Computed values

Task: estimate the PBE result for the (100) surface of Au4N3F3 (space group C2) (13.4 Å film).
Answer: γ_surf 0.48 J/m^2

Q: What does HSEsol give for the (11-20) surface of 2H-ScCuO2 (space group P63/mmc) (6.4 Å film)?
A: The electron affinity χ is 1.53 eV.

Q: What does PBE+D3(BJ) give for neutral antisite Te on the Mo sublattice in TaMoS3Te (space group P3m1) (24 atoms per supercell)?
A: The mean outward relaxation of the nearest neighbours around the defect is 0.302 Å and the greatest distance moved by any host atom is 0.302 Å.

Task: estimate the PBE result for BaSrNb2O6 (space group Fm-3m).
Answer: N(E) within ~0.4 eV of E_F 0.237 states/eV per atom